Computed values

We ran r2SCAN+U on the lutetium molybdenum oxide LuMoO4 (C2/c) and found that its rms displacement of Lu along the a axis at 298 K is 0.065 Å, its u_rms(Lu) along b at 298 K is 0.062 Å, its √⟨u_c²⟩ of Lu at 298 K is 0.066 Å, its rms displacement of Mo along the a axis at 298 K is 0.058 Å, its u_rms(Mo) along b at 298 K is 0.061 Å and its √⟨u_c²⟩ of Mo at 298 K is 0.053 Å.
We ran r²SCAN on Ti6CN5 (C2/m) and found that its electron–phonon coupling constant λ is 0.52, its partial λ of the lowest three phonon branches relative to λ_tot is 15 %, its superconducting Tc is 3.4 K, its Tc (anisotropic) is 3.6 K, its McMillan Tc is 3.8 K and its Tc (Allen-Dynes) is 3.9 K.